Calculated properties

formula  symmetry  system  theory  remark  result
NbTi3Si4  Pmmm  neutral Si vacancy (site 2 of 2), under -1.2% of biaxial strain in the (001) plane (on the ordered crystal's own axes), 32-atom cell  PBEsol  -  mean radial displacement of the defect's first coordination shell (positive outward) -0.028 Å; maximum change in position of a host atom 0.095 Å
monoclinic ordered Sn0.1Si0.4Ge0.5  No. 8  neutral Sn antisite on the Si site (site 4 of 4), 30-site supercell, all Δμ = 0 relative to the elemental phases  r2SCAN  doubtful: it includes the strain energy of another functional's geometry  formation energy 0.04 eV